Computed values

Formula, System, Theory, Remark, Result
"single Co adatom on Ir(1 ML, pseudomorphic)/Rh(111)", -, GGA-PBEsol, the added element's arrangement is assumed, "adatom–Ir bond length (shortest) at the lowest-barrier diffusion transition state 2.29 Å; height above the topmost atom of the clean surface at the saddle point of the lowest-barrier hop 1.81 Å; Bader charge in the transition state (TS) of the easiest hop 0.39 e; absolute value of the Hirshfeld-projected spin moment on the adatom, easiest-hop TS 1.93 μ_B"
reaction Ir(MeCp)(cod)* + O* → Ir(cyclo[CCH2CH2CHCHCH2CH2CH])(MeCp)* + OH* on Ir(111) precovered with 5.0 O per nm², "1.61 nm² cell, cod: 1,5-cyclooctadiene", harmonic transition-state theory on r2SCAN+rVV10//rev-vdW-DF2, "the same calculation in rev-vdW-DF2 missed its lab check on clean surfaces' barriers; may be too fast, as any rise to the separated fragments isn't counted", "log10 of the forward rate coefficient in s⁻¹ per surface site at 200 °C, for unit coverages of the reactants 3.8; log10 of the forward rate coefficient in s⁻¹ per surface site at 300 °C, for unit coverages of the reactants 5.4; log10 of the forward rate coefficient in s⁻¹ per surface site at 400 °C, for unit coverages of the reactants 6.6"